Calculated properties

Q: What does DFT-r2SCAN give for IrGaSi (space group P2/m) (1/1 superlattice)?
A: The cell volume per atom is 15 Å3/atom.

Task: estimate the revTPSS result for ordered Ta₀.₅Nb₀.₅Zn₂Tl (space group P4/mmm) (1/1 superlattice).
Answer: index of refraction at 193 nm 0.965 and extinction coefficient κ (λ = 193 nm) 3.113

Q: What does r2SCAN+D3(BJ) give for Nb₂S₃ (space group P2₁/m) (remark: doubtful: the cell's symmetry or starting geometry may have kept it from a lower structure)?
A: The DOS near EF (about ±0.4 eV) is 0.459 states/eV per atom.

Q: What does v2-sregTM give for BaAg₂ (space group P6/mmm)?
A: The theoretical bandgap is 0.0 eV.

Task: estimate the PBEsol+D3 result for delafossite AgGaO₂ (space group R3̄m) (remark: doubtful: it includes the strain energy of another functional's geometry).
Answer: ΔHf -1.4 eV per atom

Q: What does SOGGA give for Ni8N (space group Fm-3m)?
A: The theoretical bandgap is 0.0 eV.

Task: estimate the DFT-HSE06 result for ordered Cs₀.₅Na₀.₅ZnAs₀.₅P₀.₅ (space group Pm) (2/2 superlattice).
Answer: theoretical bandgap 0.9 eV

Task: estimate the WC result for Sc₆Ru₄FeCo (space group P4/mmm) (1/1 superlattice).
Answer: magnetic moment per atom 0.1 μB per atom

Q: What does DFT-HSE06 give for SnPbMg2Se2Te2 (space group P3m1) (1 + 1 superlattice)?
A: The D_calc is 5.111 g/cc, the nearest-neighbor distance averaged over all atoms is 2.763 Å, the unit-cell parameter a is 4.257 Å, the unit-cell parameter c is 16.30 Å, the mean Sn–neighbor distance (3 nearest neighbors) is 2.969 Å and the mean Pb–neighbor distance (3 nearest neighbors) is 3.004 Å.

Task: estimate the DFT-r2SCAN result for BaZnSbF (space group P4/nmm).
Answer: ΔHf -2.0 eV per atom

Task: estimate the PET-OMat-S (machine-learned potential) result for Sr2MgH6 (space group P-3m1).
Answer: ΔHf -0.5 eV per atom

Q: What does DFT (LDA) give for Sr2AgHgBi2 (space group P3m1) (1 + 1 superlattice)?
A: The DOS near EF (about ±0.4 eV) is 0.411 states/eV per atom.

Q: What does DFT-HSE06 give for MnVFeSi (space group F4̄3m) (1/1 superlattice) (remark: not the ground state; doubtful)?
A: The DOS near EF (about ±0.4 eV) is 0.474 states/eV per atom, the spin polarization near the Fermi level is -39.91 % and the largest single-site spin moment (m_max) is 3.600 μB.

Task: estimate the PET-MAD-S 1.6 (machine-learned potential) result for ordered Ba₀.₅Ca₀.₅Ag₂Ge₂ (space group P4/nmm) (2/2 superlattice).
Answer: arithmetic mean of the Voigt and Reuss shear moduli 31.54 GPa, Hill Young's modulus EH 81.79 GPa, Poisson's ratio νH in the Hill approximation 0.297, longitudinal wave speed cL in a polycrystal 3.977 km/s, transverse sound velocity vt of the polycrystalline aggregate 2.139 km/s and Debye temperature from elastic constants 255.0 K

Task: estimate the DFT (LDA) result for NiPtCu₆ (space group I4mm) (1/1 superlattice).
Answer: theoretical bandgap 0.0 eV

Q: What does DFT-PBEsol give for Mn₂CoNiSi₂ (space group Pmc2₁) (1/1 superlattice)?
A: The theoretical bandgap is 0.0 eV.